Simulation summary

Calculations on B2 AlRu (space group Pm-3m, no. 221) ((110) top surface, current along [001], single crystal with fully diffuse surfaces) with r2SCAN + a Boltzmann size-effect model (remark: not checked against measurements; its bulk resistivity comes from a calculation that missed its lab check) yield a resistivity of a 5 nm wide square wire at 295 K of 14.4 μΩ cm, a resistivity of a 10 nm wide square wire at 295 K of 10.5 μΩ cm and a resistivity of a 20 nm wide square wire at 295 K of 8.54 μΩ cm. With r2SCAN + a Boltzmann size-effect model, we obtain for In3Ni2 (space group P-3m1, no. 164) ((11-20) top surface, current along [0001], single crystal with fully diffuse surfaces) (remark: not checked against measurements; its bulk resistivity comes from a calculation that missed its lab check) a resistivity of a 5 nm wide square wire at 295 K of 31.9 μΩ cm, a resistivity of a 10 nm wide square wire at 295 K of 22.0 μΩ cm and a resistivity of a 20 nm wide square wire at 295 K of 16.2 μΩ cm.